DFT results

DFT (r2SCAN) predicts that Hf3NiGe3 (C2/m) has a volume of 17 Å³/atom.

DFT (r2SCAN) predicts that Pd4AuO5 (P4_2/m) has a volume of 13 Å³/atom.

hybrid DFT (HSE06) predicts that Si7Se12S2 (C2) has a volume of 45 Å³/atom.

DFT (r2SCAN) predicts that TlCuHfS3 (Pnma) has a volume of 22 Å³/atom.